First-principles data

With HSE, we obtain for baryte (BaSO$_{4}$) a calculated band gap E$_{g}$ of 8.06 eV.